- gaseous CoF: PBE0-D3(BJ) energy of the quintet relative to the triplet 6.6 kJ/mol
- gaseous Ta(OH): ωB97M-V//PBE0-D3(BJ) (remark: spin-orbit coupling is treated only roughly) energy of the quintet relative to the triplet 59.8 kJ/mol, spin-state splitting E_BS-singlet − E_triplet 35.7 kJ mol⁻¹